CdAl4Sb4S (R3m)
functional: a calculation of effective masses (r2SCAN on HSE06's structure, without spin-orbit coupling)
depth of the highest opposite-spin valence state below the valence band maximum: 0.00 eV

Bi₂Mg₄O₉ (P-3c1)
functional: a calculation of effective masses (r2SCAN on HSE06's structure, without spin-orbit coupling)
depth of the highest opposite-spin valence state below the valence band maximum: 0.00 eV

Ag₁₆Ge₇SiO₂₄ (P1)
functional: a calculation of effective masses (r2SCAN on HSE06's structure, without spin-orbit coupling)
depth of the highest opposite-spin valence state below the valence band maximum: 0.00 eV

MgCd₂ZnTe₄ (I-4)
functional: a calculation of effective masses (r2SCAN on HSE06's structure, without spin-orbit coupling)
depth of the highest opposite-spin valence state below the valence band maximum: 0.00 eV

Zn₄Ta₂O₉ (P-3c1)
functional: a calculation of effective masses (r2SCAN on HSE06's structure, without spin-orbit coupling)
depth of the highest opposite-spin valence state below the valence band maximum: 0.00 eV